Formula	Symmetry	System	Method	Remark	Result	measured
LiIn<sub>3</sub>	Pm-3m	-	PBEsol+D3(BJ)	-	near-Fermi-level density of states (DOS, window half-width ≈ 0.2 eV) 0.372 states/eV per atom	-
Zr<sub>4</sub>NbO<sub>10</sub>	Immm	-	SevenNet-l3i5 (machine-learned potential)	without LO-TO splitting	highest Γ-point phonon frequency 619 1/cm	-
cubic perovskite AlBiO<sub>3</sub>	Pm-3m	at 2.5 GPa	AM05	doubtful	orientationally averaged effective hole mass (harmonic average) 1.198 m₀	-
TiGeO<sub>4</sub>	Cmmm	on the lattice of SnGeO4	RPBE	-	calculated band gap E<sub>g</sub> 0.90 eV	-
ordered Hf<sub>0.4</sub>Zr<sub>0.2</sub>Ti<sub>0.4</sub>S<sub>2</sub>	-	ultrathin sheet, +0.5% uniaxial strain in its plane, at right angles to a shortest lattice vector	PBEsol	-	in-plane transverse strain -0.100 %	-
potassium metatantalate	Pm-3m	-	PET-OMat-S (machine-learned potential)	-	K<sub>0</sub> 185 GPa	bulk modulus 235 GPa (cubic perovskite, adiabatic)
Pb2SnSSe2	Immm	-	PBEsol	without LO-TO splitting	highest Γ-point phonon frequency 186 1/cm	-
Li2ReMoO6	R-3	-	MACE-MPA-0 (machine-learned potential)	-	atomic volume 11.0 Å3/atom	-
Ir<sub>2</sub>PtNiSi<sub>4</sub>	Pm	-	PBE	doubtful: it includes the strain energy of another functional's geometry	E<sub>form</sub> -0.64 eV per atom	-
SrPbTi2O6	I-42m	+0.75% biaxial strain in the (110) plane	PBE	-	atomic volume 12.5 Å3/atom	-
SnCO4	C2/m	-	r2SCAN	doubtful	orientationally averaged effective hole mass (harmonic average) 2.338 m₀	-
NbWS<sub>4</sub>	-	ultrathin sheet	r2SCAN	-	near-Fermi-level density of states (DOS, window half-width ≈ 0.2 eV) 0.413 states/eV per atom	-
Si<sub>3</sub>CGe<sub>2</sub>	P3m1	-1.5% biaxial strain in the (10-10) plane	vdW-DF	-	near-Fermi-level density of states (DOS, window half-width ≈ 0.2 eV) 0.105 states/eV per atom	-
Sn<sub>3</sub>GeSi<sub>2</sub>	P3m1	-	SevenNet-l3i5 (machine-learned potential)	-	minimum optical phonon frequency ω<sub>min</sub> at the Γ point (imaginary modes negative) 44.47 1/cm	-
As<sub>4</sub>O<sub>3</sub>S<sub>3</sub>	C2	-	PBE+D3	-	electron effective mass m* 0.61 m₀	-
Na4Br3Cl	Pm-3m	+2% biaxial strain in the (001) plane, other dimensions held	optB88-vdW	-	electron effective mass m* 0.35 m₀	-
CdSnCl<sub>4</sub>	C2/m	on the lattice of PbSnCl4	LDA	-	calculated band gap E<sub>g</sub> 2.71 eV	-
scheelite lanthanum orthoniobate	-	-	SCAN	-	electron effective mass m* 3.26 m₀	-
WMo<sub>2</sub>N<sub>3</sub>	P-6m2	+1% biaxial strain in the (11-20) plane	LDA	-	near-Fermi-level density of states (DOS, window half-width ≈ 0.4 eV) 0.486 states/eV per atom	-
ordered Ge<sub>0.125</sub>Si<sub>0.875</sub>C	Cm	on the lattice of SnSi7C8	PBEsol	-	calculated band gap E<sub>g</sub> 2.02 eV	-
Li<sub>7</sub>Mg	P-6m2	+2.4% biaxial strain in the (0001) plane, other dimensions held	MACE-MPA-0 (machine-learned potential)	-	strain energy per atom 2.518 meV/atom; avg. in-plane stress (+ = tension) 0.815 GPa	-
Al<sub>2</sub>GaP<sub>2</sub>As	P3m1	-3% biaxial strain in the (10-10) plane	PBE	-	atomic volume 20.9 Å3/atom	-
ordered GaSe<sub>0.75</sub>S<sub>0.25</sub>	R3m	+1.6% biaxial strain in the (0001) plane	r2SCAN	-	calculated band gap E<sub>g</sub> 1.01 eV	-
Na<sub>4</sub>AgInH<sub>8</sub>	Cmmm	-	WC	doubtful: it relaxed to a cell whose proportions differ from the given one's by over 8%	atomic volume 14.1 Å3/atom	-